Simulation summary

1. Cs3RbS2 in P-4m2, neutral S vacancy, 24-atom cell: DFT (PBEsol) theoretical largest Eg near the Fermi energy 1.321 eV, theoretical energy separation between the highest filled and lowest empty states 0.446 eV